DFT results

Compound  Case  Theory  Remark  Saddle-point energy with respect to the gaseous reactant [eV]
reaction Ru(EtCp)(dmpd)* → Ru(dmpd)* + (EtCp)* on Ru(0001) precovered with 7.5 CO per nm²  1.59 nm² cell, dmpd: 2,4-dimethylpentadienyl  optB88-vdW//rev-vdW-DF2  the same calculation in rev-vdW-DF2 missed its lab check on clean surfaces' barriers; a lower path may have been missed; any barrier to entering the layer is left out; the saddle is mainly another motion than the bond's breaking  -0.89
reaction Mo(CH2CHCH2)Cp(CO)2* → Mo(CH2CHCH2)(CO)2* + (Cp)* on Mo(321)  -  rev-vdW-DF2  this method missed its lab check  -5.16